According to LDA, Ti-substituted HfO2 (monoclinic, P21/c) with a Ti cation fraction of 6.25% (Hf30Ti2O64 SQS supercell, one configuration, matched to the polar phase's (001) plane at -2% biaxial strain, own lowest-energy orientation) (remark: not checked against measurements) has a one third of the trace of the static dielectric tensor at fixed strain of 17.7, a static ε^S33 in the film frame, long axis along the normal and twofold axis in the plane of 14.8, an ε∞ (mean) of 5.17, a smallest principal component of the clamped static dielectric tensor of 14.4, an intermediate principal value of the clamped static dielectric tensor of 18.7 and a largest principal low-frequency dielectric constant, clamped (fixed strain) of 19.9.

According to r2SCAN+rVV10, Pca2₁ HfO2 with Y on 6.25% and Nb on 6.25% of the cation sites (fully relaxed, single Hf28Y2Nb2O64 SQS) has a one third of the trace of the static dielectric tensor at fixed strain of 22.2, a low-frequency dielectric constant along [100], the long axis, at constant strain of 19.7, a static dielectric constant along b at fixed strain of 24.2 and a κ along the polar axis c (static, fixed strain) of 22.6.

According to PBEsol, P21/c HfO2 with 6.25% of the cations replaced by Y and 6.25% by Ta (Hf28Y2Ta2O64 SQS supercell, one configuration, matched to the polar phase's (001) plane at 0% biaxial strain, own lowest-energy orientation) (remark: not checked against measurements) has a one third of the trace of the static dielectric tensor at fixed strain of 18.8, a static ε^S33 in the film frame, long axis along the normal and twofold axis in the plane of 15.6, an ε∞ (mean) of 5.01, a smallest principal component of the clamped static dielectric tensor of 15.3, an intermediate principal value of the clamped static dielectric tensor of 20.1 and a largest principal low-frequency dielectric constant, clamped (fixed strain) of 21.0.

According to r2SCAN+rVV10, polar orthorhombic (Pca21) HfO2 with Y on 6.25% of the cation sites and Nb on 6.25% of the cation sites ((001) film at -2% biaxial strain, one quasi-random Hf28Y2Nb2O64 cell) (remark: not checked against measurements) has a one third of the trace of the static dielectric tensor at fixed strain of 20.6, a static dielectric constant perpendicular to the film plane at constant strain of 21.6, an ε∞ (mean) of 4.83, a low-frequency dielectric constant along [100], the long axis, at constant strain of 18.4, a static dielectric constant along b at fixed strain of 21.8 and a κ along the polar axis c (static, fixed strain) of 21.6.